Computed values

La-Y-In compound LaY$_2$In (I-4m2), (100) facet, slab thickness = 4.8 Å; DFT (r2SCAN); mean distance to the nearest neighbour: 3.225 Å; distance between the film's outermost nuclei: 3.087 Å; shortest distance between two atoms: 3.101 Å
Sr3SeTe2 (Immm), (001) surface, 20.6 Å film; hybrid DFT (HSE06); mean distance to the nearest neighbour: 3.204 Å; distance between the film's outermost nuclei: 18.76 Å; shortest distance between two atoms: 3.044 Å
Ta2V2CN3 (P3m1), (11-20) surface, 7.8 Å film; DFT (r2SCAN); mean distance to the nearest neighbour: 1.912 Å; distance between the film's outermost nuclei: 6.730 Å; shortest distance between two atoms: 1.822 Å
W-Mo-Cr compound WMoCr, thin film exposing the (100) face, roughly 9 angstroms thick, using the ordered phase's crystallographic axes, outermost chromium atoms replaced by vanadium; DFT (PBEsol); mean distance to the nearest neighbour: 2.536 Å; height between the outermost atoms: 7.488 Å; distance from a replaced site to the nearest atom of the rest of the film: 2.440 Å
L12 Ni$_3$Si, (311) facet, slab thickness = 6.3 Å; DFT (r2SCAN); mean distance to the nearest neighbour: 2.261 Å; distance between the film's outermost nuclei: 4.911 Å; shortest distance between two atoms: 2.214 Å
Ti2Pd3 (Cmcm), (110) surface, 13.3 Å film; DFT (r2SCAN); mean distance to the nearest neighbour: 2.570 Å; distance between the film's outermost nuclei: 12.39 Å; shortest distance between two atoms: 2.486 Å
hafnium telluride HfTe (P4/nmm), free-standing 2D crystal, 3-layer slab; r2SCAN+D3(BJ); mean distance to the nearest neighbour: 2.936 Å; height between the outermost atoms: 18.89 Å; mean spacing of the layers: 7.250 Å
Y-Ir-Ni compound Y$_2$IrNi (P2$_1$/m), (010) facet, slab thickness = 6.1 Å; DFT (r2SCAN); mean distance to the nearest neighbour: 2.639 Å; distance between the film's outermost nuclei: 3.995 Å; shortest distance between two atoms: 2.423 Å
Mg-Pd compound Mg$_2$Pd (I4/mcm), (101) facet, slab thickness = 4.2 Å; DFT (r2SCAN); mean distance to the nearest neighbour: 2.605 Å; distance between the film's outermost nuclei: 2.665 Å; shortest distance between two atoms: 2.580 Å
Mg$_2$SeI$_2$ (R-3m), free-standing 2D crystal, 3-layer slab; HSE06+D3; mean distance to the nearest neighbour: 2.816 Å; height between the outermost atoms: 27.06 Å; mean spacing of the layers: 10.28 Å
Pd-Cu-In compound Pd$_2$CuIn (I4/mmm), (100) facet, slab thickness = 6.1 Å; DFT (r2SCAN); mean distance to the nearest neighbour: 2.667 Å; distance between the film's outermost nuclei: 4.380 Å; shortest distance between two atoms: 2.635 Å
AuSr2N(110) (P21/m, #11), d_slab = 8.9 Å; DFT (PBEsol); mean distance to the nearest neighbour: 2.523 Å; distance between the film's outermost nuclei: 8.750 Å; shortest distance between two atoms: 2.294 Å
lanthanum palladium arsenide LaPd$_7$As$_2$ (I4/mmm), (100) facet, slab thickness = 8.3 Å; DFT (r2SCAN); mean distance to the nearest neighbour: 2.565 Å; distance between the film's outermost nuclei: 6.725 Å; shortest distance between two atoms: 2.452 Å
Np-Al compound NpAl$_4$ (Imma), (100) facet, slab thickness = 6.6 Å; DFT (PBEsol) (remark: not the ground state); mean distance to the nearest neighbour: 2.774 Å; distance between the film's outermost nuclei: 4.585 Å; shortest distance between two atoms: 2.649 Å
Fe-Pd-Au compound Fe$_2$Pd$_6$Au (Fmmm), (001) facet, slab thickness = 11.7 Å; DFT (r2SCAN); mean distance to the nearest neighbour: 2.634 Å; distance between the film's outermost nuclei: 9.989 Å; shortest distance between two atoms: 2.612 Å
barium scandium telluride BaScTe$_3$ (C2/m), (001) facet, slab thickness = 8.1 Å; DFT (PBEsol); mean distance to the nearest neighbour: 2.839 Å; distance between the film's outermost nuclei: 6.979 Å; shortest distance between two atoms: 2.660 Å
LaSbO$_4$ (C2/c), (001) facet, slab thickness = 6.1 Å; hybrid DFT (HSE06); mean distance to the nearest neighbour: 2.023 Å; distance between the film's outermost nuclei: 5.577 Å; shortest distance between two atoms: 1.893 Å
rubidium sodium cadmium oxide RbNaCdO$_2$, thin film exposing the (001) face, roughly 7 angstroms thick, using the ordered phase's crystallographic axes, outermost rubidium atoms replaced by potassium; DFT (PBEsol); mean distance to the nearest neighbour: 2.218 Å; height between the outermost atoms: 5.588 Å; distance from a replaced site to the nearest atom of the rest of the film: 2.578 Å
NiCu2Zn3 (P-3m1), (10-10) surface, 7.1 Å film; DFT (r2SCAN); mean distance to the nearest neighbour: 2.446 Å; distance between the film's outermost nuclei: 5.543 Å; shortest distance between two atoms: 2.404 Å
thallium copper fluoride TlCuF$_3$ (I4/mcm), (100) facet, slab thickness = 8.9 Å; DFT (r2SCAN); mean distance to the nearest neighbour: 2.050 Å; distance between the film's outermost nuclei: 8.299 Å; shortest distance between two atoms: 1.814 Å
magnesium zinc telluride MgZnTe$_2$, thin film exposing the (110) face, ~11 Å thick, outermost Te replaced by S; DFT (PBEsol); mean distance to the nearest neighbour: 2.479 Å; height between the outermost atoms: 8.291 Å; distance from a replaced site to the nearest atom of the rest of the film: 2.299 Å
K4HgP2 (R-3m), (11-20) surface, 14.0 Å film; DFT (r2SCAN); mean distance to the nearest neighbour: 2.864 Å; distance between the film's outermost nuclei: 11.33 Å; shortest distance between two atoms: 2.392 Å
magnesium yttrium copper phosphide MgYCuP$_2$ (P3m1), (11-20) facet, slab thickness = 8.0 Å; hybrid DFT (HSE06); mean distance to the nearest neighbour: 2.489 Å; distance between the film's outermost nuclei: 6.154 Å; shortest distance between two atoms: 2.350 Å
GeTe2 (C2/c), (001) surface, 20.1 Å film; DFT (r2SCAN); mean distance to the nearest neighbour: 2.605 Å; distance between the film's outermost nuclei: 18.26 Å; shortest distance between two atoms: 2.581 Å